DFT results

Q: What does r2SCAN meta-GGA give for Ca6Au3Ge5 (Cm)?
A: The shortest Ge–Ge distance is 2.54 Å, the minimum Au–Ge interatomic distance is 2.59 Å, the minimum Ca–Au interatomic distance is 3.07 Å and the minimum Ca–Ge interatomic distance is 3.07 Å.

Task: estimate the r2SCAN meta-GGA result for Li2LaInO4 (I-42m).
Answer: minimum Li–O interatomic distance 2.00 Å, minimum In–O interatomic distance 2.07 Å and minimum La–O interatomic distance 2.39 Å